Computed values

Crystal	Space group	Case	Functional	Remark	Result	measured
Li-Ag-In compound Li<sub>2</sub>AgIn	No. 216	(110) slab, 11.5 Å thick film	r2SCAN	-	calculated electronic band gap 0.0 eV	-
Sb2 Se1 Te2	-	As-for-Se substitution (As<sub>Se</sub>) in a sheet, in-plane ε<sub>xx</sub> = ε<sub>yy</sub> = +1.2%, 1/7 substitution	HSE06	doubtful	net spin magnetisation per cell 1 μB	-
Ga<sub>5</sub>Al<sub>3</sub>Se<sub>8</sub> (gallium aluminum selenide)	No. 156	Cd-for-Al substitution (Cd<sub>Al</sub>) (site 2 of 3), 1 of 12 replaced	MACE-MPA-0 (machine-learned potential)	doubtful: it includes the strain energy of another functional's geometry	substitution energy 1.1 eV	-
SrCu2As2	I4/mmm	Zn substituting for Cu, 1 in 10	LDA	doubtful: it includes the strain energy of another functional's geometry	substitution energy 0.0 eV	-
TaNb<sub>2</sub>N<sub>3</sub> (tantalum niobium nitride)	No. 38	Hf-for-Ta substitution (Hf<sub>Ta</sub>), 1 of 5 replaced	optB88-vdW	-	electronic density of states near the Fermi level (within about 0.4 eV) 0.235 states/eV per atom	-
hafnium(IV) telluride	No. 164	2D sheet, 4-layer slab	vdW-DF-cx	-	electronic density of states near the Fermi level (within about 0.2 eV) 0.289 states/eV per atom	-
NaAg<sub>4</sub>Cl<sub>5</sub> (sodium silver chloride)	No. 2	-	PBE	-	volume per atom 22 A^3/atom	-
SrCa<sub>2</sub>F<sub>6</sub> (strontium calcium fluoride)	No. 164	(10-10) slab, 10.2 Å thick film	r2SCAN	-	electron affinity χ 1.0 eV	-
KLiZnS<sub>2</sub> (potassium lithium zinc sulfide)	No. 119	(100) slab, 7.8 Å thick film	PBEsol	-	surface energy σ 0.5 J m-2	-
TiNb<sub>2</sub>TaC<sub>4</sub> (titanium niobium tantalum carbide)	No. 10	neutral antisite Ta on the Nb sublattice (Ta<sub>Nb</sub>) (site 2 of 2), 32-atom host supercell	PBEsol	-	electronic density of states near the Fermi level (within about 0.4 eV) 0.328 states/eV per atom	-
6H-carborundum	-	P-for-Si substitution (P<sub>Si</sub>) (site 2 of 3), 1 of 24 replaced	vdW-DF2	-	calculated largest energy gap near the Fermi level 2.108 eV; calculated gap between the highest occupied and lowest unoccupied levels 0.000 eV	undoped SiC (6H, P63mc): band gap = 2.9 eV (298 K)
Si2GeSn	Pmma	-	r2SCAN+rVV10	-	electronic density of states near the Fermi level (within about 0.4 eV) 0.096 states/eV per atom	-
Li-La-In-Ga compound LiLaIn<sub>3</sub>Ga<sub>3</sub>	No. 115	-	r2SCAN	-	electronic density of states near the Fermi level (within about 0.4 eV) 0.420 states/eV per atom; enthalpy of mixing ΔH<sub>mix</sub> from the P4/mmm end members LiLaIn<sub>6</sub> and LiLaGa<sub>6</sub> 19.12 meV/atom	-
ScIn4GaN6	P3m1	Sn substituting for In (site 2 of 4), 1 in 12	PBE	doubtful: it includes the strain energy of another functional's geometry	substitution energy 0.4 eV	-
Al2 As1 P1	No. 160	neutral Al vacancy defect (Vac<sub>Al</sub>) (next to 1 As and 3 P), 28-atom host supercell	HSE06+D3(BJ)	-	calculated largest energy gap near the Fermi level 1.360 eV; calculated gap between the highest occupied and lowest unoccupied levels 0.301 eV; largest atomic spin magnetic moment 0.271 μB	-
MgZnO<sub>2</sub> (magnesium zinc oxide)	No. 187	(11-20) slab, 8.8 Å thick film	LDA	-	surface energy σ 1.5 J m-2	-
Ga1 In1 P1 Sb1	No. 160	neutral In vacancy defect (Vac<sub>In</sub>), vs. pure elements, 28 atoms/cell	r2SCAN+SOC	doubtful: it includes the strain energy of another functional's geometry	E<sub>form</sub> 1.6 eV	-
Sb4 Se3 Te3	No. 6	-	PBE+D3(BJ)	-	volume per atom 29 A^3/atom	-
wurtzite InN	P63mc	neutral In vacancy, 36-atom cell	PBE0	-	calculated largest energy gap near the Fermi level 0.613 eV; calculated gap between the highest occupied and lowest unoccupied levels 0.613 eV; net spin magnetisation per cell 3 μB; largest atomic spin magnetic moment 0.647 μB	undoped InN (P63mc): band gap = 0.7 eV (300 K, direct)
Ta<sub>2</sub>NbC<sub>3</sub> (tantalum niobium carbide)	No. 164	neutral antisite Nb on the Ta sublattice (Nb<sub>Ta</sub>), 24-atom host supercell	PBE	-	electronic density of states near the Fermi level (within about 0.4 eV) 0.319 states/eV per atom	-
HgGaAlTe4	C2	-	PBE	-	electron effective mass 0.12 mₑ	-
Ge7 Si1 Sn2	No. 8	-	PBEsol	-	formation energy 0.0 eV/atom	-
FeB-type hafnium monosilicide	-	-	PBEsol	-	electronic density of states near the Fermi level (within about 0.2 eV) 0.218 states/eV per atom	-
Sr-Ag-Au-Bi compound Sr<sub>2</sub>AgAuBi<sub>2</sub>	No. 187	(11-20) slab, 9.8 Å thick film	PBE	-	electron affinity χ 3.6 eV	-
W4SeTe7	Pm	neutral W vacancy (site 1 of 4), 24-atom cell, from the pure elements	MACE-MPA-0 (machine-learned potential)	doubtful: it includes the strain energy of another functional's geometry	E<sub>form</sub> 1.3 eV	-
Ge1 O8 Si3	No. 65	neutral O vacancy defect (Vac<sub>O</sub>) (site 2 of 3), vs. pure elements, 24 atoms/cell	r2SCAN	doubtful: it includes the strain energy of another functional's geometry	E<sub>form</sub> 5.7 eV	-
ZrTiSi<sub>2</sub> (zirconium titanium silicide)	-	(100) slab, ≈7-Å-thick layer with the outermost Ti substituted by Co, indices in the ordered crystal's lattice basis	RPBE	-	E<sub>vac</sub> − E<sub>F</sub> 4.0 eV	-
TaNbRu2	P4/mmm	(110) surface, 4.3 Å film	PBEsol	-	E<sub>vac</sub> − E<sub>F</sub> 4.6 eV	-
orthorhombic silicon(IV) selenide	-	Al-for-Si substitution (Al<sub>Si</sub>), 25% Al doping, +1% biaxial strain in the (100) plane	rev-vdW-DF2	-	lattice constant a 5.682 Å; unit-cell edge length b 9.511 Å; c-axis lattice parameter 5.953 Å; mean dopant-site bond length (CN = 4) 2.406 Å; change in average atomic volume -4.359 %	-
TiVCo<sub>2</sub>Si<sub>2</sub> (titanium vanadium cobalt silicide)	No. 31	-	MACE-MPA-0 (machine-learned potential)	-	formation energy -0.7 eV/atom	-
zinc blende SiGe	-	-	GFN1-xTB (tight binding)	-	volume per atom 23 A^3/atom	-
orthorhombic ruthenium diboride	-	C-for-B substitution (C<sub>B</sub>), 1 of 16 replaced	PET-OMAD-S (machine-learned potential)	-	substitution energy 1.8 eV	-